| compound | space group | case | functional | remark | result |
|---|---|---|---|---|---|
| hydroxylated α-Al2O3(0001) surface with 15.3 bridging OH groups per nm² | - | C atom (bonded to 3 H and C) of intact adsorbed AlH3(NEtMe2), θ = 0.73 nm⁻² | r2SCAN ΔSCF on r2SCAN+rVV10 geometries | not checked against measurements | core-level C 1s binding-energy shift (relative to C bonded to 3 H and C in gaseous AlH3(NEtMe2)) -1.04 eV; initial-state part of the C 1s shift (relative to C bonded to 3 H and C in gaseous AlH3(NEtMe2)) -0.33 eV; final-state (screening) part of the C 1s shift (relative to C bonded to 3 H and C in gaseous AlH3(NEtMe2)) -0.71 eV |
| HfO2/SiO2 gate stack on Si0.5Ge0.5(001) biaxially strained to Si | - | Hf atom (bonded to 6 O at 1.97 to 2.20 Å; 4.9 Å into the amorphous HfO2 from the SiO2/HfO2 interface nearest the channel's upper face) in a stack | HSE06 | one small model of the interface; the alloy is an ordered stand-in | Hf IAO charge (ground state) 1.56 e |
| amorphous TeO2 | - | reaction Te-O + H2O → Te-OH + H-O of one molecule with one Te-O bond, at one 1.86 Å bond picked as typical, with the attacked Te bonded to 4 O, and the leaving O to 2 Te at an angle of 156° to the bond, at the transition state | r2SCAN+rVV10 | a learned potential made the glass; other bonds change too | imaginary vibrational frequency with the remaining glass atoms frozen 145 cm^-1; d(Te–O) between the attacked and leaving atoms 2.01 Å; Te···O separation of the attacked centre and the guest molecule's O 2.36 Å; O–H distance (O from the molecule, H the transferred atom) 1.58 Å; d(O_leaving–H_transferred) 1.00 Å |
| C | No. 227 | C-site Al impurity at the 30-degree Shockley partial dislocation, Burgers vector 1/6⟨112⟩, line along ⟨110⟩, glide plane (111), core structure: glide set, with its core atoms paired along the line, one defect per 10.1 Å of line | r2SCAN | this method missed its lab check in Si | binding energy to the dislocation (positive = attractive) at a Fermi level 0.07 eV above the VBM 2.75 eV; binding energy to the dislocation (positive = attractive) at a Fermi level 4.16 eV above the VBM 2.35 eV |